DFT results

| Crystal | Symmetry | Case | Theory | Remark | Result |
|---|---|---|---|---|---|
| an extra Zn atom in amorphous TiO2 | - | charge +2, Fermi level at mid-gap, mean over cells' lowest sites | DFT-r2SCAN | not checked against measurements; a learned potential made the glass | solution energy with respect to elemental bulk Zn -2.76 eV; solution energy referenced to the isolated Zn atom -4.24 eV |
| (011) surface of non-polar orthorhombic (Pbcn) Hf0.5Zr0.5O2 | - | bare, lowest termination found | r2SCAN+rVV10 | not checked against measurements | surface energy 1.94 J/m² |
| bare Mo(110) | - | reaction F* + BF2* → BF3 (ligand's removal by a reducing agent's fragment; following BF3 → BF2* + F*; the grafted B is bonded to two Mo of the surface), 1.12 nm² cell | rev-vdW-DF2//r2SCAN+rVV10 | not checked against measurements | activation energy barrier (Ea) 0.32 eV; reverse barrier from the adsorbed products 0.37 eV |
| TiSi2(001) (Strukturbericht C54, clean surface) | - | N atom (bonded to 2 C and Si, and to Ti of the surface) of intact adsorbed SiMe2(NMe2)2, surface coverage 0.64 nm⁻² | RPBE ΔSCF on r2SCAN+rVV10 geometries | not checked against measurements; the thin slab distorts; the surface is metastable, as it has a lower form; the hole is probably overscreened in this small cell | EB(N 1s) + Φ(adsorbate-free surface) − EB(N 1s, N bonded to 2 C and Si in SiMe2(NMe2)2 gas) -0.03 eV |
| amorphous SiO2 with 4.1 OH per nm² | - | reaction [C2H3O2]* + Ru(cymene)(chd) → [C2H3O2]Ru(cymene)* + chd (Ru(cymene)(chd) = (1,3-cyclohexadiene)(p-cymene)ruthenium) at a full inhibitor layer of acetic acid (bound by AcOH + OH* → C2H3O2* + H2O; 3.4 per nm²), 1.45 nm² cell | rev-vdW-DF2//r2SCAN+rVV10 | not checked against measurements; one patch of a glass that a learned potential made; the slab has a lower form | net reaction energy with reactants and products at infinite separation 2.66 eV |
| an adatom of Ti on the Se face on free-standing monolayer WSSe (Janus 2H) | - | - | r2SCAN+rVV10 | the same atoms are lower as another defect; not checked against measurements | E_f (q = 0) vs. hcp Ti 3.41 eV |
| reaction Ru(CH2CHCH2)2(cod)(g) + 14 (CH3)2NNH2(g) → Ru(s) + 14 CH3NCH2(g) + 14 HCN(g) + 25 H2(g) | - | cod: 1,5-cyclooctadiene | RPBE//rev-vdW-DF2 | this method missed its lab check, putting depositions too far uphill | electronic energy of reaction 19.37 eV; Gibbs reaction energy at 200 °C, all gases at 1 bar each -14.42 eV; Gibbs reaction energy at 300 °C, all gases at 1 bar each -19.97 eV; Gibbs reaction energy at 400 °C, all gases at 1 bar each -25.60 eV |
| the first transition state in the aqueous cleavage of the In-Sb bond of InCl2(H2O)-SbH2 (a cluster model of InSb) by HF | - | 3 further explicit waters, etchant at 1 mol/L, a path on which the metal first binds the new group; at this point: In-F forms | B3LYP-D4/C-PCM | - | r(In–Sb_leaving) 2.786 Å; magnitude of the unstable-mode frequency 61 1/cm; In···F distance for the bond being formed 2.569 Å; ∠(incoming group···central atom–leaving group) 87 degrees |
| indium gallium zinc oxide | P2/m | manganese on the gallium site, Ga and Zn ordered in rows, charge +1, spin 3/2, about Cs symmetry, nucleus: In with 6 O at 2.13 to 2.26 Å, 3.62 Å from the atom with the most spin, mean of 2 alike | PBEsol on HSE06 geometries | the isotropic part lacks core polarization | A_iso(¹¹⁵In) 15.2 MHz; ¹¹⁵In dipolar hyperfine coupling T (A∥ = A_iso + 2T) 1.21 MHz |
| dissociation of adsorbed Mo(PF3)4 into adsorbed Mo(PF3)3 and PF3 on the Si-terminated Mo3Si(110) surface | - | - | harmonic transition-state theory on RPBE//rev-vdW-DF2 | - | log10 kf(200 °C) in s⁻¹ 6.7; log10 kf(300 °C) in s⁻¹ 8.1; log10 kf(400 °C) in s⁻¹ 9.0; common logarithm of the rate constant of the back reaction in s⁻¹ per site, at 300 °C and unit coverages -2.6 |
| surface reaction CCCCC_ads → CCC_ads + C2_ads at the Al/Rh-terminated (110) surface of RhAl | - | - | optB88-vdW//rev-vdW-DF2 | not checked against measurements | ΔE_rxn (species adsorbed separately) 0.40 eV |
| Sr3Ti2O7 in the Ruddlesden-Popper structure | - | (001) film, +1% epitaxial strain, I4/mmm phase, ideal RP cell axes, a ≤ b | DFT (LDA) | not checked against measurements; its symmetry isn't settled | a 3.888 Å; b lattice parameter 3.888 Å; lattice parameter c 19.903 Å; unit-cell volume per formula unit (V/Z) 150.45 Å3; average cation–anion–cation bond angle between linked octahedra 178.4 degrees |